Task: estimate the HSE06 ΔSCF on r²SCAN+rVV10 geometries result for a C atom (bonded to 2 F and C, and to O of the surface; one of 2 alike) of intact adsorbed hexafluorobutadiene on clean amorphous InGaZnO4 (adsorbed at an areal density of 0.86/nm²) (remark: its lab check passed, but had no case like this; one small patch, and a learned potential made the glass; a bond of the surface opens).
Answer: C 1s core ionization energy (relative to the vacuum level of the surface with no adsorbate, calibrated using one experimental peak) 296.50 eV

Task: estimate the HSE06 ΔSCF on r²SCAN+rVV10 geometries result for a C atom (in C5H13O2Si; bonded to 2 H, C and Si) of the adsorbed product of the step Si-H* + Si(nPr)(OMe)3 → Si-Si(nPr)(OMe)2* + MeOH on H–Si(100)(2×1) with one Si–H bond per dimer atom (adsorbed at an areal density of 0.85/nm²) (remark: its lab check passed, but had no case like this; the product may have lower forms).
Answer: C 1s core ionization energy (relative to the vacuum level of the surface with no adsorbate, calibrated using one experimental peak) 288.87 eV

Task: estimate the r²SCAN ΔSCF on r²SCAN+rVV10 geometries result for a C atom (in C6H15HfO3; bonded to 3 H and C; one of 3 alike) of the adsorbed product of the step O-H* + Hf(OEt)4 → O-Hf(OEt)3* + EtOH on α-cristobalite SiO2(101) with 4.9 single silanols per nm² (coverage 0.61 per nm²) (remark: its lab check passed, but had no case like this; the product may have lower forms).
Answer: C 1s core ionization energy (relative to the vacuum level of the surface with no adsorbate, calibrated using one experimental peak) 290.00 eV

Task: estimate the r²SCAN ΔSCF on r²SCAN+rVV10 geometries result for a C atom (bonded to 3 H and C; one of 2 alike) of intact adsorbed iPrOH on Ir(111) with a quarter monolayer of O adsorbed at fcc hollows in a (2×2) pattern (adsorbed at an areal density of 0.98/nm²) (remark: the hole is probably overscreened in this small cell).
Answer: C 1s core-level binding energy relative to EF (calibrated against one experimental peak) 284.78 eV

Q: What does PBEsol ΔSCF on r²SCAN+rVV10 geometries give for a C atom (in C3H9AlN; bonded to 3 H and N; one of 3 alike) of reacted AlH3(NMe3) (split into C3H11AlN (on O and Ru) and H (on Ru)) on Ru(0001) with one hcp-bound O atom per four top-layer Ru atoms (2×2 periodicity) (adsorbed at an areal density of 0.99/nm²) (remark: its lab check passed, but had no case like this; other products may be lower; the hole is probably overscreened in this small cell)?
A: The C 1s core-level binding energy relative to EF (calibrated against one experimental peak) is 287.11 eV.

Task: estimate the RPBE ΔSCF on r²SCAN+rVV10 geometries result for a C atom (in C8H10O2Ru; bonded to O and Ru, and to Pt of the surface; one of 2 alike) of the adsorbed product of the step Ru(dmbd)(CO)3 → Ru(dmbd)(CO)2* + CO* (dmbd = 2,3-dimethylbutadiene) on pristine platinum (111) substrate (adsorbed at an areal density of 0.94/nm²) (remark: its lab check passed, but had no case like this; the program warned about the relaxation's electronic state; the product may have lower forms).
Answer: C 1s core-level binding energy relative to EF (calibrated against one experimental peak) 285.71 eV

Q: What does PBEsol ΔSCF on r²SCAN+rVV10 geometries give for a C atom (bonded to O and 2 C; one of 6 alike) of gaseous tris(acetylacetonato)iridium (Ir(acac)3) (one molecule in free space) (remark: its lab check passed, but lacked some of these elements)?
A: The C 1s binding energy (referenced to the vacuum level, calibrated to one measured line) is 291.48 eV and the C 1s chemical shift referenced to the carbon atom bonded to 4 H in the free CH4 molecule is 0.64 eV.

Q: What does r²SCAN ΔSCF on r²SCAN+rVV10 geometries give for a C atom (in C6H18N3Zr; bonded to 3 H and N; C-N 1.47 Å; one of 5 alike) of reacted ZrCp(NMe2)3 (split into C6H18N3Zr (on Al and O) and C5H5 (on Al)) on clean α-Al2O3(0001) surface (adsorbed at an areal density of 0.73/nm²) (remark: its lab check passed, but had no case like this; other products may be lower)?
A: The C 1s core ionization energy (relative to the vacuum level of the surface with no adsorbate, calibrated using one experimental peak) is 290.87 eV.